DFT results

According to DFT (r2SCAN), Lu2S2Te in P-3m1, trigonal has a volume of 25.2 Å³ per atom.
At the DFT (PBEsol) level, RbHgScF6 in P312, trigonal (+2.4% uniaxial deformation along [11-20]) shows a volume of 19.2 Å³ per atom.
At the SevenNet-l3i5 (machine-learned potential) level, TiRh4Pt in F-43m shows a volume of 15.2 Å³ per atom.
According to SCAN+rVV10, ZrGeC2 in P3m1, trigonal has a volume of 14.3 Å³ per atom.
According to DFT (r2SCAN), PtPd2Mg in P4/mmm has a volume of 15.2 Å³ per atom.
At the BLYP level, TiTaInC in P-6m2, hexagonal shows a volume of 16.0 Å³ per atom.
According to MACE-MPA-0 (machine-learned potential), Ti2AlN in P63/mmc, hexagonal (+2% uniaxial deformation along [1-100]) has a volume of 13.4 Å³ per atom.
At the TPSS level, TiAs in P-6m2, hexagonal (under biaxial strain of -3% in the (0001) plane) shows a volume of 16.8 Å³ per atom.